When the (100) surface of MnAuZn2 (I-4m2) (6.0 Å film) is calculated with HSE12s, the calculated electronic band gap is 0.00 eV.